{"compound": "Al4GaP5", "space_group": "I-4m2", "system": "under biaxial strain of -0.5% in the (001) plane", "method": "PET-MAD-S 1.6 (machine-learned potential)", "V/N [Å3/atom]": 20.4}